r²SCAN predicts that a Si vacancy with added 3 H near the interface of SiO2 on Si(001) (model 3) (depth in Si = 3.4 Å, relative to interface 1) (remark: one site in one model; includes a wider rearrangement of the stack; not checked against measurements) has a binding energy (positive if bound) relative to 3 separate atoms of interstitial H 8.3 Å into the Si (Fermi level at the CBM of Si) of 6.11 eV.